{"compound": "Y2Si2O7 (010) (C2/m) grown on ZrO2 (111) (Fm-3m)", "method": "r2SCAN+rVV10", "work of separation W_sep [J/m²]": 1.03, "shortest nearest-neighbour distance across the interface [angstrom]": 2.11, "interfacial dipole energy [eV]": -1.01}